Within DD-r2SCANH with spin-orbit coupling, Cs2CeO3 (Cmc21) is found to have a computed band gap E$_{g}$ of 5.3 eV. CuGePS (R3m) was studied in hybrid DFT (HSE06), where its computed minimum vertical gap between the valence and conduction bands equals 0.70 eV. Within hybrid DFT (HSE06), Ca$_{4}$ZnO$_{5}$ (C2/m, monoclinic) (carriers: both) is found to have a minimum same-k energy spacing between the topmost valence band and the next near the valence band maximum in HSE06 of 0.02 eV and an average effective mass of the heavier carrier (HSE06) of 2.827 m0. Within DFT (r2SCAN), Zr$_{6}$ON$_{2}$ (102) (Pnnm, orthorhombic) is found to have a surface formation energy of 2.0 J/m². YAlSe$_{3}$ (Pm, monoclinic) was studied in r2SCAN+rVV10, where its compression modulus equals 33 GPa. Within DFT (r2SCAN), Ti$_{3}$MoNi (Cmcm, orthorhombic) is found to have a second-largest principal plasma energy ħω_p as a fraction of the largest of 1, a planar-surface α$_{s}$ of 36 %, a daylight transmittance at a film thickness of 10 nm of 15 %, a quasi-static Q$_{LSPR}$ (−ε$_{1}$/ε$_{2}$) at 633 nm of 0.11, a power reflection coefficient at 633 nm of 63 % and an absolute reflectance anisotropy between polarizations at 633 nm of 1 points. Within hybrid DFT (HSE06), Na$_{3}$SbO$_{4}$ (trisodium antimonate) (P2/c, monoclinic) is found to have a computed minimum vertical gap between the valence and conduction bands of 4.21 eV. Within hybrid DFT (HSE06), Ra2Mg(BO3)2 (R-3m) is found to have a computed minimum vertical gap between the valence and conduction bands of 6.07 eV. Within Boltzmann equation in r2SCAN, CaSeO$_{3}$ (calcium selenite) (Pnma, orthorhombic) is found to have an off-diagonal share of the lattice thermal conductivity at 300 K from r2SCAN Boltzmann transport of 6.82 %, a κ$_{ph}$ anisotropy ratio (max/min, 300 K, r2SCAN-BTE) of 1.16, a smallest principal value of the lattice thermal conductivity tensor at 300 K from the Boltzmann transport equation with r²SCAN of 4.50 W/(m K), a mean relative spectral width of the phonon modes at 300 K from Boltzmann transport theory at the r²SCAN level of 2.12 % and a r2SCAN direction-averaged lattice thermal conductivity κ$_{L}$ at 300 K of 4.91 W/(m K). Within DFT (r2SCAN), Bi2FeO6 (P-1) is found to have a compression modulus of 50 GPa. Within r2SCAN's bands fitted to HSE06's (with spin-orbit coupling), Li2HgGeO4 (I-42m) is found to have a bandgap of the input band structure (HSE06 with SOC) of 2.46 eV. Within r2SCAN+rVV10, BiFeO (P2/c) is found to have a ΔH$_{f}$ of -0.7 eV atom⁻¹.